## amorphous indium gallium zinc oxide (In:Ga:Zn = 1:3:2 in atomic ratio) with interstitial oxygen, at a site where it rests at charge 0 as a peroxide ion, with O bonded to Ga at 1.94 Å, Ga at 2.12 Å, and O bonded to Zn at 2.02 Å, Ga at 2.16 Å, Zn at 2.19 Å
HSE06 (relaxed in HSE06) results
remark: a learned potential made the glass; not checked against measurements, and a related check on crystals missed; one site in one model; a lower form of another sort isn't counted
E_CBM - E(0/1−): 1.51 eV
E_CBM - E(1−/2−): 1.97 eV
acceptor ionization energy (0/1−): 1.32 eV
E(1−/2−) - E_VBM: 0.86 eV

## self-trapped holes (a peroxide at charge +2) in amorphous Ga-Zn oxide (Ga:Zn = 1:2), mean value for sites at the upper edge of the valence band
HSE06 (relaxed in HSE06) results
remark: a learned potential made the glass; not checked against measurements, and a related check on crystals missed
E_CBM - E(2+/0): 2.17 eV
E_CBM - E(2+/1+): 2.05 eV
donor ionization energy (1+/0): 2.41 eV
E(2+/0) - E_VBM: 0.59 eV
E(2+/1+) - E_VBM: 0.74 eV
E(1+/0) - E_VBM: 0.38 eV